HSE06 hybrid DFT run on 1T-HfS2 (space group P-3m1), Ba_Hf center finished: nearest-neighbour Ba–S distance, charge state +2 = 3.08 angstrom, off-center displacement of Ba (charge state +2) = 1.99 angstrom, nearest-neighbour Ba–S distance, charge state 0 = 2.87 angstrom, off-center displacement of Ba (charge state 0) = 1.77 angstrom, nearest-neighbour Ba–S distance, charge state -2 = 2.77 angstrom, off-center displacement of Ba (charge state -2) = 1.28 angstrom